[DFT (PBEsol)] HgBe7S5Se3 [P3m1]: harmonic mean of the directional hole effective masses = 0.697 m_e, median energy of optical transitions = 6.480 eV
[r2SCAN meta-GGA] GaZn₂AgS₄ [Aem2] (remark: doubtful): harmonic mean of the directional hole effective masses = 0.922 m_e